Calculated properties

| Compound | Case | Method | Remark | Result |
|---|---|---|---|---|
| monoclinic hafnium dioxide | Sn-for-Hf substitution adjacent to a La-for-Hf substitution (Sn_Hf–La_Hf), charge -1, atom: O with 1 Sn at 1.97 Å, 1 Hf at 2.06 Å and 1 La at 2.26 Å, 2.0 Å from the defect | DFT-r2SCAN | - | ground-state partial charge on oxygen from Bader analysis -1.30 e; Bader charge difference Δq of O (defective minus pristine crystal) -0.01 e |
| (001)-oriented polar orthorhombic Hf0.5Zr0.5O2 (space group Pca2_1) between short-circuited (110)-oriented molybdenum electrodes | 8 cation planes thick, ordered alloy, bcc Mo strained to fit the film, abrupt single-domain model, polarization counted from cubic fluorite, with 1 O added for each outermost cation at its top interface | PBEsol on r²SCAN+rVV10 geometries | not checked against measurements; such voltages were far off in lab checks, mostly with the wrong sign | built-in potential at zero displacement field (top minus bottom electron barrier) 0.18 V |
| P substituting for Ti in amorphous Ti47N33O20 | mean over sites | DFT-r2SCAN | not checked against measurements; a learned potential made the glass; sites were chosen for an easy hop of the host's atom | ΔE‡ for the hop into a neighboring Ti vacancy 0.96 eV |
| gaseous Mg(thd) | name: (2,2,6,6-tetramethyl-3,5-heptanedionato)magnesium | G0W0@ωB97X-D3(BJ)//ωB97X-D3(BJ) | not checked against measurements | IE of occupied level 19, numbered from the top with degenerate levels merged 17.2 eV; IE of occupied level 20, numbered from the top with degenerate levels merged 17.6 eV; IE of occupied level 21, numbered from the top with degenerate levels merged 19.5 eV; IE of occupied level 22, numbered from the top with degenerate levels merged 20.9 eV; IE of occupied level 23, numbered from the top with degenerate levels merged 22.4 eV; IE of occupied level 24, numbered from the top with degenerate levels merged 23.7 eV |